Calculated properties

Formula & Space group & measured & Theory & Result \\
\hline
Ba$_4$Sb$_4$Te$_{11}$ & Pnnm, #58 & - & r2SCAN+rVV10 & mass per unit volume 5.81 g/cc; energy relative to competing phases 11 meV/atom; cohesive energy E$_c$ 3.47 eV/atom \\
Na2SrI4 & Cmmm & - & r2SCAN+rVV10 & mass per unit volume 3.97 g/cc; energy relative to competing phases 13 meV/atom; cohesive energy E$_c$ 3.09 eV/atom \\
Nb$_4$SiC$_3$ MAX phase & - & - & r²SCAN & mass per unit volume 7.19 g/cc; energy relative to competing phases 55 meV/atom; cohesive energy E$_c$ 7.27 eV/atom; DOS at E$_F$ 0.45 per eV per atom \\
Ga$_2$Fe$_5$Si & P4/mmm, #123 & - & r²SCAN & mass per unit volume 7.64 g/cc; energy relative to competing phases 135 meV/atom; cohesive energy E$_c$ 4.24 eV/atom; DOS at E$_F$ 0.68 per eV per atom \\
Al$_{20}$Cr$_2$U & Fd-3m, #227 & - & r²SCAN & mass per unit volume 3.99 g/cc; energy relative to competing phases -25 meV/atom; cohesive energy E$_c$ 3.81 eV/atom; DOS at E$_F$ 0.47 per eV per atom \\
In$_5$CuTe$_8$ & C2, #5 & - & r2SCAN+rVV10 & mass per unit volume 5.76 g/cc; energy relative to competing phases -8 meV/atom; cohesive energy E$_c$ 3.05 eV/atom \\
AgPt$_6$KB$_2$ & P6/mmm, #191 & - & r²SCAN & mass per unit volume 14.70 g/cc; energy relative to competing phases 16 meV/atom; cohesive energy E$_c$ 5.32 eV/atom; DOS at E$_F$ 0.32 per eV per atom \\
PdAsS & P2$_1$3, #198 & - & r²SCAN & mass per unit volume 6.59 g/cc; energy relative to competing phases -50 meV/atom; cohesive energy E$_c$ 3.72 eV/atom; DOS at E$_F$ 0.48 per eV per atom \\
InPd$_2$Gd$_2$ & P4/mbm, #127 & - & r²SCAN & mass per unit volume 9.50 g/cc; energy relative to competing phases -15 meV/atom; cohesive energy E$_c$ 4.60 eV/atom; DOS at E$_F$ 0.51 per eV per atom \\
In2SbSe & I41/amd & - & r2SCAN+rVV10 & mass per unit volume 6.87 g/cc; cohesive energy E$_c$ 3.07 eV/atom; DOS at E$_F$ 0.26 per eV per atom \\
Os3Ge & P4/mmm & - & r²SCAN & mass per unit volume 19.15 g/cc; energy relative to competing phases 315 meV/atom; cohesive energy E$_c$ 6.70 eV/atom; DOS at E$_F$ 0.55 per eV per atom \\
Nb$_4$Ti$_2$Ba$_7$O$_{21}$ & R-3m, #166 & - & r²SCAN & mass per unit volume 6.14 g/cc; energy relative to competing phases 1 meV/atom; cohesive energy E$_c$ 6.47 eV/atom \\
In$_2$ZnCu$_2$S$_5$ & I-42d, #122 & - & r2SCAN+rVV10 & mass per unit volume 4.69 g/cc; energy relative to competing phases 3 meV/atom; cohesive energy E$_c$ 3.76 eV/atom \\
BeZnO$_2$ & Pna2$_1$, #33 & - & r2SCAN+rVV10 & mass per unit volume 4.92 g/cc; energy relative to competing phases 22 meV/atom; cohesive energy E$_c$ 5.12 eV/atom \\
TaMgLaCaO$_6$ & P2$_1$, #4 & - & r2SCAN+rVV10 & mass per unit volume 6.53 g/cc; energy relative to competing phases -29 meV/atom; cohesive energy E$_c$ 6.83 eV/atom \\
BaAs2 & Pc & - & r²SCAN & mass per unit volume 5.27 g/cc; energy relative to competing phases -1 meV/atom; cohesive energy E$_c$ 3.56 eV/atom \\
ordered Ga$_{0.75}$Al$_{0.25}$Se & P6$_3$mc, #186 & - & r2SCAN+D4 & mass per unit volume 4.63 g/cc; energy relative to competing phases 16 meV/atom \\
ZrHf$_5$N$_6$ & C2/m, #12 & - & r²SCAN & mass per unit volume 12.68 g/cc; energy relative to competing phases 40 meV/atom; cohesive energy E$_c$ 7.46 eV/atom; DOS at E$_F$ 0.29 per eV per atom \\
NiScY$_2$ & Pnma, #62 & - & r²SCAN & mass per unit volume 4.78 g/cc; energy relative to competing phases 35 meV/atom; cohesive energy E$_c$ 4.43 eV/atom; DOS at E$_F$ 1.11 per eV per atom \\
Bi$_3$Pt & Im-3, #204 & - & r²SCAN & mass per unit volume 11.24 g/cc; energy relative to competing phases 42 meV/atom; cohesive energy E$_c$ 3.30 eV/atom; DOS at E$_F$ 0.54 per eV per atom \\
In$_3$LaS$_6$ & P2$_1$/m, #11 & In3LaS6 (orthorhombic, Pbam): density = 4.1 g/cm³ (directly measured density) & r2SCAN+rVV10 & mass per unit volume 5.03 g/cc; energy relative to competing phases 18 meV/atom; cohesive energy E$_c$ 4.25 eV/atom \\
NiZn$_3$Hg$_8$Se$_{12}$ & P1, #1 & - & r2SCAN+rVV10 & mass per unit volume 7.38 g/cc; energy relative to competing phases 43 meV/atom; cohesive energy E$_c$ 2.38 eV/atom \\
FeCo2Al2 & I4/mmm & - & r²SCAN & mass per unit volume 6.13 g/cc; energy relative to competing phases 123 meV/atom; cohesive energy E$_c$ 4.58 eV/atom; DOS at E$_F$ 0.16 per eV per atom \\
Mg2SeS & R3m & - & r2SCAN+rVV10 & mass per unit volume 2.74 g/cc; energy relative to competing phases 51 meV/atom; cohesive energy E$_c$ 3.89 eV/atom \\